Simulation summary

We ran HISS on Cu on the Mn site in CrB-type manganese monoboride (1-in-12 replacement) (remark: doubtful: it relaxed to a cell whose proportions differ from the given one's by over 8%) and found that its density of states within about 0.4 eV of the Fermi level is 0.186 states/eV per atom, its spin polarisation near the Fermi level is -9.33 %, its net spin moment of the cell is 42.32 μB and its largest spin moment on one atom is 3.996 μB.
We ran PBEsol on a neutral Zr vacancy in Hf₃Zr₃GaBi₂ (P6̄2m) (calculated in a cell of 27 atoms) and found that its density of states within about 0.4 eV of the Fermi level is 0.607 states/eV per atom.
When W on the Mo site (next to 4 Mo and 4 Nb) in Nb₇Mo₅ (Cmmm) (1-in-10 replacement) is calculated with HISS, the density of states within about 0.4 eV of the Fermi level is 0.694 states/eV per atom.
When C on the B site in Pt₃B (P222₁) (1-in-8 replacement) is calculated with HSE06, the density of states within about 0.4 eV of the Fermi level is 0.331 states/eV per atom.
When a neutral Cu vacancy in NiCu (P63/mmc) (36-atom cell) is calculated with PBEsol, the density of states within about 0.4 eV of the Fermi level is 1.269 states/eV per atom.
We ran r2SCAN+SOC on a neutral Ti vacancy in Ti2RuAl3 (P63/mmc) (36-atom cell) and found that its density of states within about 0.4 eV of the Fermi level is 0.757 states/eV per atom.
When Y₂BiO₂ (I4/mmm) is calculated with MVS, the density of states within about 0.4 eV of the Fermi level is 0.118 states/eV per atom.
We ran v2-sregTM on Zr substituting for W (site 1 of 3) in TaNbW4Mo2 (P-4m2) (25% Zr) and found that its density of states within about 0.4 eV of the Fermi level is 0.762 states/eV per atom.
We ran HISS on Li on the Zn site in Sr₄Zn (I4/mmm) (1-in-5 replacement) and found that its density of states within about 0.4 eV of the Fermi level is 0.923 states/eV per atom.
When Hg substituting for Al in TaCo2Al (Fm-3m) (1 in 8) is calculated with HSE06, the density of states within about 0.4 eV of the Fermi level is 0.273 states/eV per atom, the spin polarisation near the Fermi level is 20.96 %, the net spin moment of the cell is 15.43 μB and the largest spin moment on one atom is 1.340 μB.
We ran r2SCAN on a neutral Nb vacancy (site 3 of 5) in Nb14VPt (P4/mmm) (32-atom cell) and found that its density of states within about 0.4 eV of the Fermi level is 0.974 states/eV per atom.
We ran WC on the neutral Si self-interstitial in Sn₂Si₉C (P3m1) (calculated in a cell of 36 atoms) and found that its density of states within about 0.4 eV of the Fermi level is 0.127 states/eV per atom.
We ran r2SCAN on Hf substituting for V in TiV4W (F-43m) (1 in 16) and found that its density of states within about 0.4 eV of the Fermi level is 1.234 states/eV per atom.
We ran optB88-vdW+U on AlB2-type VB2 (P6/mmm) and found that its density of states within about 0.4 eV of the Fermi level is 0.396 states/eV per atom.
We ran LDA on a neutral Zn antisite on the Al site in CaZn₂AlSi (I4̄m2) (calculated in a cell of 25 atoms) and found that its density of states within about 0.4 eV of the Fermi level is 0.243 states/eV per atom.
We ran r2SCAN on CuTiGe (P6₃mc) and found that its density of states within about 0.4 eV of the Fermi level is 0.470 states/eV per atom.
We ran r2SCAN on Zn on the Ge site in La₃Al₄Ge₂ (C2/m) (1-in-6 replacement) and found that its density of states within about 0.4 eV of the Fermi level is 0.420 states/eV per atom.
When VIr₂Zn (P4/mmm) is calculated with HSE06, the density of states within about 0.4 eV of the Fermi level is 0.506 states/eV per atom.
We ran TPSS on Nb₅Ru₃ (Cmmm) and found that its density of states within about 0.4 eV of the Fermi level is 0.842 states/eV per atom.
We ran r2SCAN on Sc₆Pb₂S (P3̄m1) and found that its density of states within about 0.4 eV of the Fermi level is 1.069 states/eV per atom.
When La substituting for Sr (next to 3 Au and 4 Cu) in Sr2AuCu (P21/m) (1 in 16) is calculated with r2SCAN+SOC, the density of states within about 0.4 eV of the Fermi level is 0.550 states/eV per atom.
When a neutral Mg vacancy (next to 4 Mg and 12 Zn) in Mg₃ScZn₈ (P3m1) (calculated in a cell of 36 atoms) is calculated with HISS, the density of states within about 0.4 eV of the Fermi level is 0.287 states/eV per atom.
When Sr2TaNbO6 (Fm-3m) is calculated with HSE06, the density of states within about 0.4 eV of the Fermi level is 0.221 states/eV per atom.
We ran HSE03 on Mo4Cr (I4/m) and found that its density of states within about 0.4 eV of the Fermi level is 0.525 states/eV per atom.
When Sn on the In site (7-fold site) in Sr₃Au₂In₇ (C2/m) (1-in-21 replacement) is calculated with r2SCAN+SOC, the density of states within about 0.4 eV of the Fermi level is 0.386 states/eV per atom.
We ran optB86b-vdW on a neutral Nb vacancy (site 3 of 5) in Nb12Al3Sn (Pmmm) (32-atom cell) and found that its density of states within about 0.4 eV of the Fermi level is 1.139 states/eV per atom.
We ran HISS on a neutral Al antisite on the Zn site (next to 3 Al and 9 Zn) in Zn₄Al₃ (P6₃/m) (calculated in a cell of 28 atoms) and found that its density of states within about 0.4 eV of the Fermi level is 0.310 states/eV per atom.
We ran r2SCAN on a neutral Ga antisite on the Pt site in PtNi₂Ga (I4̄m2) (calculated in a cell of 32 atoms) and found that its density of states within about 0.4 eV of the Fermi level is 0.940 states/eV per atom.
We ran r2SCAN on Ge on the As site in Sc₄AsSb₃ (Cmmm) (1-in-4 replacement) and found that its density of states within about 0.4 eV of the Fermi level is 0.176 states/eV per atom.
When a neutral Ir antisite on the Ni site in Y₂IrNi (P4/mmm) (calculated in a cell of 32 atoms) is calculated with HSE06, the density of states within about 0.4 eV of the Fermi level is 0.421 states/eV per atom.
When Hg on the In site in Y₄Zn₃In (R3̄m) (1-in-4 replacement) is calculated with r2SCAN, the density of states within about 0.4 eV of the Fermi level is 0.708 states/eV per atom.
When neutral interstitial O in VTiTaC₃ (P3m1) (calculated in a cell of 24 atoms) is calculated with PBEsol, the density of states within about 0.4 eV of the Fermi level is 0.316 states/eV per atom.